DFT results

Ru$_5$WSi$_4$ (space group P4/mmm) by r²SCAN (remark: doubtful) -> N(E) within ~0.2 eV of E$_F$ 0.216 states/eV per atom
CuMo (space group P4/mmm) by GGA-PBEsol -> θ$_D$ from the mean sound velocity 354.6 K
MgTe (space group F-43m) by GGA-PBEsol -> average high-frequency dielectric constant 5.602, n$_{avg}$ (long-wavelength limit, mean over directions) 2.367, n$_e$ − n$_o$ 0.000
Hf$_3$La (space group P-6m2) by vdW-DF2 -> enthalpy of formation 0.17 eV per atom
Sr2MgIn3 (space group Cm) by HSE -> calculated band gap E$_g$ 0.00 eV
NiCoTe$_2$O$_2$ (space group P4mm) by PBEsol+U+SOC -> N(E) within ~0.4 eV of E$_F$ 0.555 states/eV per atom, maximum site-projected spin moment 2.194 Bohr magnetons, largest magnitude of the atomic orbital moment μ$_L$ 0.138 Bohr magnetons
Zn$_2$HgCdTe$_2$Se$_2$ (space group P2) by PBE0 -> transverse acoustic velocity v$_T$ in polycrystalline form 1.807 km s⁻¹, θ$_D$ from the mean sound velocity 196.4 K
Hg$_2$CuBS$_4$ (space group I-4) by GGA-PBEsol -> lowest Γ-point phonon frequency excluding acoustic modes (imaginary reported as negative) 35.01 1/cm